compound  case  method  remark  result
amorphous ZrO2  reaction Zr-O + H2O → Zr-OH + H-O of one molecule with one Zr-O bond, at one 1.99 Å bond picked for a low transition state, with the attacked Zr bonded to 6 O, and the leaving O to 2 Zr at an angle of 119° to the bond, before the molecule comes  r2SCAN+rVV10  a learned potential made the glass  QTAIM charge of the attacked Zr center 2.61 e; Bader effective charge of the departing O atom -1.27 e
amorphous ZrSiO4  reaction Zr-O + H2O → Zr-OH + H-O of one molecule with one Zr-O bond, at one 2.09 Å bond picked for a low transition state, with the attacked Zr bonded to 5 O, and the leaving O to 3 Zr at angles of 98° and 149° to the bond, with the molecule beside it, before it reacts  r2SCAN+rVV10  a learned potential made the glass; other bonds change too  QTAIM charge of the attacked Zr center 2.66 e; Bader effective charge of the departing O atom -1.31 e; net Bader charge on the reacting molecule's O -1.34 e; net Bader charge on the transferring H 0.66 e